Calculated properties

amorphous In-Ga-Zn oxide (In:Ga:Zn = 4:2:3), In atom (bonded to 5 O; 3.95 Å from the defect) at an O vacancy (charge 0; the missing O was bonded to 1 In, 1 Ga and 1 Zn; nearest metals In at 1.4 Å, Zn at 1.9 Å, Zn at 2.7 Å, Ga at 3.1 Å and In at 3.4 Å) by HSE06 on r²SCAN geometries (remark: such values missed their lab check, which had only other elements; a learned potential made the glass) -> quadrupole coupling C_Q of ¹¹⁵In 156 MHz